DFT results

r²SCAN+rVV10 with HSE06 band edges run on rhombohedral MgTiO3 (01-12)/cubic CaF2 (110) finished: VBM of MgTiO3 relative to CaF2 = 2.29 eV, CBM of MgTiO3 relative to CaF2 = -1.94 eV
r²SCAN+rVV10 with HSE06 band edges run on hexagonal WS2 (0001)/hexagonal MoS2 (0001) finished: VBM of WS2 relative to MoS2 = 0.230 eV, CBM of WS2 relative to MoS2 = 0.288 eV